With SevenNet-0 (machine-learned potential), we obtain for orthorhombic TiVO₄ [No. 63] a V/N of 12.5 A^3/atom.
With LDA, we obtain for monoclinic Hf₂V₂CN₃(010) [No. 12] (film 7.7 angstroms in thickness) an electronic density of states near the Fermi level (within about 0.2 eV) of 0.651 states/eV per atom.
With GGA-PBEsol, we obtain for a bismuth substitutional on lead (Bi_Pb) (8-fold site) in α-Pb₃V₂O₈ (on 1 of 6 sublattice sites) a substitution energy E_sub of 1.48 eV.
With GGA-PBEsol, we obtain for monoclinic In₃Al₃As₂Sb₄ [No. 8] a calculated band gap E_g of 0.00 eV.